Computed values

| Compound | Case | Method | Remark | ²⁷Al isotropic hyperfine coupling constant [MHz] | Axial part b of the aluminum-27 hyperfine interaction (A∥ = A_iso + 2b) [MHz] |
|---|---|---|---|---|---|
| aluminium nitride | Ti_Al-H_i complex, charge +1, spin 1/2, about Cs symmetry, nucleus: Al with 4 N at 1.89 to 1.90 Å, 3.2 Å from the atom with the most spin, mean of 2 alike | PBEsol on HSE06 geometries | this charge is never the stable one; the isotropic part lacks core polarization | 4.44 | 0.74 |
| alpha-aluminium oxide | Hf_Al-V_Al complex, charge +2, spin 2, about C1 symmetry, nucleus: Al with 6 O at 1.82 to 1.95 Å, 1.95 Å from the atom with the most spin, mean of 2 alike | PBEsol on HSE06 geometries | the ground state is unsure; the isotropic part lacks core polarization | -7.52 | -0.30 |